Simulation summary

Q: What does r2SCAN with HSE06 band edges give for an interstitial manganese atom in B4 zinc oxide (in the growth that favours it most) (remark: further charges may be stable)?
A: The formation energy (charge +2, Fermi level at VBM) is -1.83 eV.

Q: What does r2SCAN with HSE06 band edges give for potassium at the barium position in BaSr2O3 (P-3m1, No. 164) (in the growth that favours it most) (remark: further charges may be stable)?
A: The formation energy (charge -1, Fermi level at VBM) is 1.32 eV.

Q: What does r2SCAN with HSE06 band edges give for aluminum at the titanium position in CaHfTi2O7 (P-1, No. 2) (site 2i at 0.37 0.13 0.75, in the growth that favours it most)?
A: The formation energy (charge 0, Fermi level at VBM) is 1.59 eV.

Task: estimate the r2SCAN with HSE06 band edges result for sulfur at the nitrogen position in Mg2NbN3 (C2/c, No. 15) (site 4e at 0 0.1 0.25, in the growth that favours it most) (remark: further charges may be stable).
Answer: formation energy (charge +1, Fermi level at VBM) 0.58 eV

Q: What does r2SCAN with HSE06 band edges give for niobium at the titanium position in PZT 50/50 (Pb2ZrTiO6) (R3m, No. 160) (in the growth that favours it most) (remark: further charges may be stable)?
A: The formation energy (charge +1, Fermi level at VBM) is -2.32 eV.

Task: estimate the r2SCAN with HSE06 band edges result for an oxygen monovacancy in BaGa2Si2O8 (C2/c, No. 15) (site 8f at 0.25 0.12 0.0, in the growth that favours it most) (remark: further charges may be stable).
Answer: formation energy (charge +2, Fermi level at VBM) -4.53 eV

Q: What does r2SCAN+rVV10 with HSE06 band edges give for F on O's site in C6H6AgNO3S (P21/c) (site 4e at 0.11 0.5 0.76, in equilibrium with the phases into which the crystal would decompose)?
A: The formation energy (charge +1, Fermi level at VBM) is 0.41 eV.

Task: estimate the r2SCAN with HSE06 band edges result for Sb on Ge's site in Ge3SiO8 (P3221) (site 3a at 0.27 0 2/3, in the growth that favours it most).
Answer: formation energy (charge +1, Fermi level at VBM) -1.88 eV, formation energy (charge 0, Fermi level at VBM) 1.93 eV and formation energy (charge -1, Fermi level at VBM) 5.84 eV